Computed values

- Ti3Fe4P4 [Immm]: PBEsol density of states within about 0.4 eV of the Fermi level 0.740 states/eV per atom
- CaAg6Al6 [C2/m], neutral point defect V_Ag (site 2 of 3), 26-atom supercell: HSE06 density of states within about 0.4 eV of the Fermi level 0.249 states/eV per atom
- TaWSe4 [Pmma], neutral point defect V_W, 24-atom supercell: rev-vdW-DF2 (remark: doubtful: the cells may differ in a second way, such as a distortion that only some of them made, so their differences needn't come from the stated change) density of states within about 0.4 eV of the Fermi level 0.427 states/eV per atom
- ZrNiB4 [Cmmm]: r2SCAN density of states within about 0.4 eV of the Fermi level 0.292 states/eV per atom
- RuCoAl2 [P4mm], point defect Au_Co (site 3 of 3), on 1 of 12 sublattice sites: MVS density of states within about 0.4 eV of the Fermi level 0.569 states/eV per atom
- TiMo5IrAg [Pmm2], Pt substituting for Ag, 1 in 4: MS0 density of states within about 0.4 eV of the Fermi level 0.935 states/eV per atom
- Co3Ni5Cu2 [P3m1], point defect Al_Ni (site 5 of 5), with 6.67% aluminum: LDA density of states within about 0.4 eV of the Fermi level 1.162 states/eV per atom, spin polarisation near the Fermi level -57.83 %, net spin moment of the cell 21.6 μB, largest spin moment on one atom 1.638 μB
- ordered W0.25Mo0.75P1.5As0.5 [Cm], neutral point defect As_Mo (site 3 of 3), 36-atom supercell: r²SCAN+SOC density of states within about 0.4 eV of the Fermi level 0.212 states/eV per atom
- Sr5Ca2 [C2/m], point defect La_Ca, on 1 of 8 sublattice sites: r²SCAN+D3(BJ)-ATM density of states within about 0.4 eV of the Fermi level 1.262 states/eV per atom
- Y4Rh3Pd [P4/mmm], neutral point defect V_Rh (site 2 of 3), 32-atom supercell: r2SCAN density of states within about 0.4 eV of the Fermi level 0.522 states/eV per atom
- SrIrIn2 [Cmcm], point defect K_Sr, on 1 of 8 sublattice sites: HISS density of states within about 0.4 eV of the Fermi level 0.408 states/eV per atom
- Sc4GeTe3 [Cmmm], point defect I_Te (site 2 of 2), on 1 of 12 sublattice sites: r²SCAN-L density of states within about 0.4 eV of the Fermi level 0.561 states/eV per atom
- Au6CuInSn8 [P-3m1]: PBEsol (remark: doubtful) density of states within about 0.4 eV of the Fermi level 0.353 states/eV per atom
- lautite (CuAsS): vdW-DF3-opt2 density of states within about 0.4 eV of the Fermi level 0.103 states/eV per atom
- ordered Ta0.5Nb0.5W [F-43m]: optB88-vdW density of states within about 0.4 eV of the Fermi level 0.726 states/eV per atom
- Ir4Cu [I4/m], Ag substituting for Ir, 25% Ag: r²SCAN+rVV10 density of states within about 0.4 eV of the Fermi level 0.939 states/eV per atom
- BaBi3 [Pm-3m], point defect Sb_Bi, on 1 of 24 sublattice sites: r²SCAN+SOC (remark: doubtful) density of states within about 0.4 eV of the Fermi level 0.649 states/eV per atom
- Ti3Te [Pm-3n]: MS2 density of states within about 0.4 eV of the Fermi level 1.307 states/eV per atom
- RuIr3O8 [R-3]: r²SCAN+SOC density of states within about 0.4 eV of the Fermi level 0.584 states/eV per atom
- δ-Al3Ni2, point defect Mo_Ni, on 1 of 12 sublattice sites: r2SCAN density of states within about 0.4 eV of the Fermi level 0.359 states/eV per atom
- ordered Ba0.5Sr0.5InP [Imma]: r2SCAN density of states within about 0.4 eV of the Fermi level 0.254 states/eV per atom, shear modulus (Hill average) 21.60 GPa, Young's modulus (Hill average) 53.71 GPa, highest zone-centre vibration of the computed cell 330.5 cm⁻¹, energy of mixing from SrInP and BaInP in the P4/nmm structure 13.69 meV/atom, Poisson's ratio (Hill average) 0.243
- Heusler MnCo2Sn, point defect Ag_Sn, on 1 of 8 sublattice sites: r2SCAN density of states within about 0.4 eV of the Fermi level 0.625 states/eV per atom, spin polarisation near the Fermi level -15.06 %, net spin moment of the cell 43.3 μB, largest spin moment on one atom 3.462 μB
- MnPd2Ga [P4/mmm]: HSE06 density of states within about 0.4 eV of the Fermi level 0.301 states/eV per atom, spin polarisation near the Fermi level -12.25 %, largest spin moment on one atom 4.394 μB
- VCo3 [Pm-3m]: PBEsol density of states within about 0.4 eV of the Fermi level 1.013 states/eV per atom
- WRuIr2O8 [Cmm2]: r2SCAN density of states within about 0.4 eV of the Fermi level 0.445 states/eV per atom
- Sc3UCo6Ge2 [P3m1]: AM05 density of states within about 0.4 eV of the Fermi level 1.115 states/eV per atom, energy of mixing from U2Co3Ge and Sc2Co3Ge in the P63/mmc structure 31.37 meV/atom
- Y8Sb3PTe4 [R-3m]: r²SCAN+SOC density of states within about 0.4 eV of the Fermi level 0.389 states/eV per atom
- Ag2RhCl6 [R-3], neutral Rh vacancy, 36-atom cell: rMS-RPBEl density of states within about 0.4 eV of the Fermi level 0.603 states/eV per atom
- Ca3YIn12 [P4/mmm], neutral point defect Ca_i, 32-atom supercell: HSE06 density of states within about 0.4 eV of the Fermi level 0.389 states/eV per atom
- ordered In0.75Ga0.25Te [Cmmm], point defect Pb_Ga, on 1 of 4 sublattice sites: HSE06 density of states within about 0.4 eV of the Fermi level 0.373 states/eV per atom
- Hf2TiSe3Te3 [P3m1], point defect I_Te (site 1 of 3), on 1 of 12 sublattice sites: HSE06+D3(BJ) density of states within about 0.4 eV of the Fermi level 0.238 states/eV per atom
- Zr3Se2Te4 [P-3m1], As substituting for Se, 1 in 8: r2SCAN density of states within about 0.4 eV of the Fermi level 0.224 states/eV per atom